According to DFT-PBEsol, Al<sub>6</sub>AsN<sub>5</sub> (space group No. 157) has an electron effective mass of 0.26 m_e. At the DFT-HSE06 level, a 2D form of silver chromium thiophosphate (space group No. 13) (2 layers) (remark: not the ground state) shows an electron effective mass of 1.00 m_e. According to r²SCAN+rVV10, Ca4ZnO5 (space group I4) has an electron effective mass of 0.43 m_e. At the r²SCAN+rVV10 level, In<sub>2</sub>ZrBr<sub>6</sub> (indium zirconium bromide) (space group No. 148) shows an electron effective mass of 1.81 m_e. According to DFT-HSE06, Cs2K2HgSb2 (space group R-3m) has an electron effective mass of 0.28 m_e. At the PBEsol+U level, silver zinc phosphate (space group No. 82) shows an electron effective mass of 0.43 m_e. According to r²SCAN+D3(BJ), a sheet of ZrSSe (space group P2/m) (2 layers) has an electron effective mass of 0.43 m_e. According to DFT (LDA), a sheet of CuSe2Cl (space group P21/c) (3 layers) has an electron effective mass of 1.11 m_e. According to DFT-HSE06, CsHg<sub>2</sub>GaTe<sub>4</sub> (cesium mercury gallium telluride) (space group No. 23) has an electron effective mass of 0.25 m_e. According to DFT-r2SCAN, Rb<sub>2</sub>PdO<sub>2</sub> (rubidium palladium oxide) (space group No. 71) has an electron effective mass of 2.07 m_e. At the DFT-HSE06 level, Be3HgTe4 (space group P-43m) shows an electron effective mass of 0.17 m_e. At the GAM level, a 2D form of Sn<sub>2</sub>PtS<sub>6</sub> (tin platinum sulfide) (space group No. 12) (2 layers) shows an electron effective mass of 0.73 m_e. At the TASK level, ordered MgBr<sub>0.5</sub>I<sub>1.5</sub> (space group No. 6) shows an electron effective mass of 0.59 m_e. At the AM05 level, BaAl2Se4 (space group Cccm) shows an electron effective mass of 0.23 m_e. At the DFT-HSE06 level, K<sub>3</sub>CrH<sub>6</sub> (potassium chromium hydride) (space group No. 225) shows an electron effective mass of 0.61 m_e. At the DFT-PBEsol level, CsIBr (space group No. 8) (remark: doubtful) shows an electron effective mass of 0.58 m_e.